aluminum arsenide/AlAs1−xSbx (x = 0.375) heterojunction grown on GaAs(001) | HSE06 with spin–orbit coupling | electron barrier from the first layer into the second -0.0154 eV | hole barrier from the first layer into the second -0.773 eV | calculated first layer's gap 1.97 eV | calculated second layer's gap 1.18 eV
CdS1−xTex (x = 0.375)/zinc telluride heterojunction grown on ZnTe(001) | HSE06 with spin–orbit coupling | electron barrier from the first layer into the second 1.17 eV | hole barrier from the first layer into the second -0.469 eV | calculated first layer's gap 1.28 eV | calculated second layer's gap 1.99 eV
LaGa0.75Sc0.25O3/K0.5Ag0.5Nb0.75Sb0.25O3 on K0.5Ag0.5Nb0.75Sb0.25O3(001) | a dielectric-dependent hybrid with spin–orbit coupling (remark: this method failed a lab check: barrier for electrons) | electron barrier from the first layer into the second -3.30 eV
PbSnxTi1−xO3 (x = 0.5)/SrSnxTi1−xO3 (x = 0.5) heterojunction grown on PbSn0.5Ti0.5O3(001) | a dielectric-dependent hybrid with spin–orbit coupling (remark: this method failed a lab check: barrier for electrons) | electron barrier from the first layer into the second 0.850 eV
Zn0.375Cd0.625S0.6875Se0.3125/HgxZn1−xSe (x = 0.4375) heterojunction grown on InP(110) | HSE06 with spin–orbit coupling | electron barrier from the first layer into the second -0.427 eV | hole barrier from the first layer into the second -0.493 eV | calculated first layer's gap 1.90 eV | calculated second layer's gap 0.981 eV
In0.4375Al0.5Ga0.0625As/Al0.25Ga0.75As0.375P0.625 heterojunction grown on GaAs(001) | HSE06 with spin–orbit coupling | electron barrier from the first layer into the second 0.0501 eV | hole barrier from the first layer into the second 0.182 eV | calculated first layer's gap 1.54 eV | calculated second layer's gap 1.78 eV
indium phosphide/In0.375Al0.4375Ga0.1875As heterojunction grown on InP(001) | HSE06 with spin–orbit coupling | electron barrier from the first layer into the second 0.158 eV | hole barrier from the first layer into the second -0.266 eV | calculated first layer's gap 1.38 eV | calculated second layer's gap 1.28 eV
InxAl1−xAs (x = 0.5625)/InAs1−xPx (x = 0.4375) heterojunction grown on InAs0.5625P0.4375(001) | HSE06 with spin–orbit coupling | electron barrier from the first layer into the second -0.375 eV | hole barrier from the first layer into the second 0.00233 eV | calculated first layer's gap 1.11 eV | calculated second layer's gap 0.741 eV
InxGa1−xP (x = 0.5625)/InxGa1−xP (x = 0.5) heterojunction grown on GaAs(110) | HSE06 with spin–orbit coupling | electron barrier from the first layer into the second 0.0580 eV | hole barrier from the first layer into the second 0.0368 eV | calculated first layer's gap 1.85 eV | calculated second layer's gap 1.95 eV
aluminum phosphide/AlAs1−xPx (x = 0.5) heterojunction grown on AlAs0.5P0.5(110) | HSE06 with spin–orbit coupling | electron barrier from the first layer into the second 0.134 eV | hole barrier from the first layer into the second -0.213 eV | calculated first layer's gap 2.14 eV | calculated second layer's gap 2.06 eV
SrHfxGe1−xO3 (x = 0.5)/KNbxSb1−xO3 (x = 0.75) heterojunction grown on KNb0.75Sb0.25O3(001) | a dielectric-dependent hybrid with spin–orbit coupling (remark: this method failed a lab check: barrier for electrons) | electron barrier from the first layer into the second -3.70 eV
In0.5625Ga0.4375As/InP on InP(001) | HSE06 with spin–orbit coupling | electron barrier from the first layer into the second 0.330 eV | hole barrier from the first layer into the second 0.453 eV | calculated first layer's gap 0.601 eV | calculated second layer's gap 1.38 eV